* Zr3WSSe7 (Pm, #6): mTASK mean density of states in a window of roughly ±0.4 eV centred on EF 0.232 states/eV per atom
* In3Al2P2As3 (R3m, #160), biaxially strained by +0.5% in the (0001) plane: hybrid DFT (HSE06) lattice strain Δd/d0 of the (0001) planes -0.268 %
* Zn2SnTe4 (P-42m): DFT-PBEsol stiffness matrix element C44 26.42 GPa, maximum phonon frequency at Γ (simulation cell) 193.9 1/cm, Poisson's ratio νH in the Hill approximation 0.270, polycrystalline longitudinal sound velocity 3.214 km/s, transverse elastic wave velocity in the polycrystal 1.805 km/s, ΘD (elastic) 190.7 K
* Zn3Hg2Te5 (R3m, #160): DFT-PBEsol atomic volume 30.4 Å³/atom
* NaAg3TiS4 (P-43m): hybrid DFT (HSE06) calculated bandgap energy 2.51 eV
* VAuAl (P63/mmc, #194): DFT-PBEsol (remark: not the ground state) transverse elastic wave velocity in the polycrystal 2.524 km/s, ΘD (elastic) 340.2 K
* SbInF6 (R-3, #148): RPA@r2SCAN formation enthalpy -2.43 eV per atom
* Na2NiZnO4 (P2/m), +2.4% uniaxial strain along [100], other dimensions held: PBEsol+DMFT largest screened d-shell local moment in the paramagnetic phase 0.243 Bohr magnetons, maximum instantaneous local moment of a d shell 1.214 Bohr magnetons, quasiparticle mass renormalization 1.204
* Mg3ZnO4 (C2/m), at 6 GPa: DFT (r2SCAN) atomic volume 9.1 Å³/atom
* CdHgS2 (R3m, #160): PET-OMat-S (machine-learned potential) min. optical phonon freq. at Γ (imag. as negative) 24.18 1/cm
* TaW2Ru (C2/m, #12): hybrid DFT (HSE06) formation enthalpy -0.03 eV per atom
* ScAl4N5 (I-4m2, #119): MS-PBEl harmonic mean of the directional hole effective masses 1.326 m₀
* MgCuAs (P63/mmc, #194): DFT-PBEsol (remark: without LO-TO splitting) top zone-centre optical mode 275 1/cm
* GaTeI (P-1): rVV10 a-axis length 4.225 Å, length of lattice vector b 7.245 Å, c-axis lattice parameter 8.135 Å, density 5.038 g cm⁻³, average distance from each atom to its closest neighbor 2.627 Å, mean bond length at the Ga site for 4-fold coordination 2.690 Å [experiment: GaTeI (phase not stated): density 4.75 g/cm³]
* RbHCl2 (I4/mcm): r2SCAN-L atomic volume 25.4 Å³/atom
* Sn2STeSe2 (Cm, #8): optPBE-vdW atomic volume 36.2 Å³/atom